{"formula": "tetragonal Ru2HfSc", "sg": "P4/mmm", "xc": "r²SCAN+rVV10", "remark": "doubtful: it includes the strain energy of another functional's geometry", "ΔE_f [eV/atom]": -0.77}
{"formula": "LiMnSbO4", "sg": "P4322", "xc": "r2SCAN", "magnetic moment per atom [μB/atom]": 0.00}
{"formula": "Mo3P", "sg": "I-42m", "case": "-2.25% uniaxial strain along [001]", "xc": "PBEsol", "average transverse strain [%]": 0.730}
{"formula": "hexagonal CrMn3GeO7", "sg": "P6_3", "xc": "PBE+U", "a-axis lattice constant [Å]": 8.093, "lattice constant c [Å]": 5.055}
{"formula": "NaYIr5Cu5", "sg": "Cmm2", "xc": "PET-MAD-S 1.6 (machine-learned potential)", "lowest optical phonon frequency at Γ (imaginary shown as negative) [cm^-1]": 63.74}
{"formula": "InGa3Al2N6", "sg": "P-4m2", "case": "-1.5% biaxial strain in the (110) plane", "xc": "PBE", "calculated bandgap energy [eV]": 1.42}
{"formula": "AlGaN2", "sg": "Cm", "xc": "PBEsol", "calculated direct gap E_g,dir [eV]": 2.916}
{"formula": "tetragonal CuAgCeGe2", "sg": "I-4m2", "case": "ε_biax = +0.5% in the (001) plane", "xc": "PBE", "calculated bandgap energy [eV]": 0.00}
{"formula": "alpha-disodium disulfide", "case": "uniaxial [11-20] strain of +2%", "xc": "PBEsol", "m_e* [mₑ]": 0.35}
{"formula": "tetragonal ZnLaPO", "sg": "P4/nmm", "case": "ε_biax = +1% in the (100) plane", "experimental value": "unstrained ZnLaPO (P4/nmm): band gap 1.5 eV (approximate)", "xc": "PW91", "calculated direct gap E_g,dir [eV]": 0.680}
{"formula": "tetragonal TiSn2Ba3O9", "sg": "P4/mmm", "case": "ε_biax = -0.8% in the (100) plane", "xc": "r2SCAN", "lattice constant c [Å]": 12.15, "crystal density [g/cc]": 6.873, "average nearest-neighbor distance [Å]": 2.182, "minimum first-shell distance around Sn [Å]": 2.031, "first-shell Sn bond distance (max.) [Å]": 2.077, "out-of-plane strain ε_⊥ for the (100) orientation [%]": 0.537}
{"formula": "HfMoZrNbO8", "sg": "P2", "xc": "CHGNet 0.3.0 (machine-learned potential)", "bulk modulus B_0 [GPa]": 134}